α-cristobalite SiO2(101) with 4.9 Q³ silanols/nm², adsorbed product of the step O-WF5* + H2O → O-WF4(OH)* + HF (earlier: WF6 binds at O-H and loses F as HF), adsorbate coverage of 0.61 per nm²
functional: r2SCAN on r2SCAN+rVV10 geometries
remark: the product may have lower forms
adsorbate-induced VL shift vs. the surface before adsorption: 0.39 eV

adsorbed atomic Cl on GaN(10-10) with all top Ga sites OH-terminated and all top N sites H-terminated (one per site), 1.01 adsorbates per nm²
functional: RPBE-D3//r2SCAN+rVV10
remark: not checked against measurements
adsorption energy (negative if bound): -0.88 eV
adsorption energy relative to ½ Cl2: 0.41 eV

otherwise H-covered 2×1 Ge(001) under an in-plane strain of +1.5%, reaction Cl* + H* → HCl(g) (recombinative desorption) at neighbouring atoms of two dimers in one row (Ge-Cl and Ge-H), A = 2.64 nm² per surface cell
functional: rev-vdW-DF2//r2SCAN+rVV10
remark: not checked against measurements
energy change of reaction, final state = separated products: 1.92 eV

amorphous Si3N4 with 4.3 NH2 and 4.3 NH per nm², reaction Ru(tmm)(CO)3 → Ru(tmm)(CO)2* + CO (Ru(tmm)(CO)3 = tricarbonyl(trimethylenemethane)ruthenium) at a full inhibitor layer of benzoic acid (bound by PhCOOH + NH2* → C7H5O2* + NH3; 4.3 per nm²), less one molecule per cell,, 1.16 nm² cell, gas at 10 Pa
functional: transition-state theory on ωB97M-V//r2SCAN+rVV10
remark: not checked against measurements; a higher saddle may lie on the way; from a constrained structure, not a true saddle; its edge-sharing tetrahedra may be unusually reactive; one patch of a glass that a learned potential made; the slab has a lower form; with estimated vibrations
log10(k/s⁻¹) from the adsorbed state at 250 °C: -13.5

gaseous HfH3(SH), name: trihydrido(sulfanyl)hafnium
functional: binary-encounter-Bethe (BEB) theory on Hartree-Fock orbitals with an ωB97M-V threshold
remark: not checked against measurements; Hartree-Fock's electronic state may differ from DFT's
Maxwellian-averaged ionization rate coefficient at an electron temperature of 2 eV: 2.7e-16 m³/s
Maxwellian-averaged ionization rate coefficient at an electron temperature of 3 eV: 2.4e-15 m³/s
Maxwellian-averaged ionization rate coefficient at an electron temperature of 5 eV: 1.6e-14 m³/s
Maxwellian-averaged ionization rate coefficient at an electron temperature of 10 eV: 7.7e-14 m³/s

Al2O3 layer on the 4H-SiC(0001) surface, Al atom (bonded to 4 O at 1.80 to 2.14 Å and 1 C at 2.06 Å; 1.1 Å into the amorphous Al2O3 from the interface at the C face (000-1) of 4H-SiC) in a stack
functional: PBEsol ΔSCF on HSE06 geometries
remark: atoms' shifts narrowly missed their lab check; one small model of the interface; the frozen core made Al's shifts 12% off in test molecules
Al 2p core-level shift with respect to the mean binding energy in the a-Al2O3 interior: -0.58 eV
initial-state Al 2p core-level shift with respect to the average line position inside the a-Al2O3: -0.05 eV
final-state part of the Al 2p CLS (vs. a-Al2O3 interior mean): -0.53 eV

aqueous C2H3O2⁻, singlet; ligand, in any protonation state: acetate
functional: ωB97M-V/SMD//B3LYP-D4 with no outer waters
most negative IAO atomic charge among the donor atoms: -0.80 e

HfO2:Er (Pca2₁, 6.25% cation-site substitution, 1.56% of O sites vacant for charge balance), zero stress, single Hf30Er2O63 SQS cell, homogeneous polarization switching with polar and spacer layers interchanged
functional: HSE06 on r2SCAN+rVV10 geometries
remark: not checked against measurements; may be too low, as this method's own top may lie elsewhere; another path to the same state is lower
transition-state energy for polarization switching, relative to the initial polar state: 53.7 meV per formula unit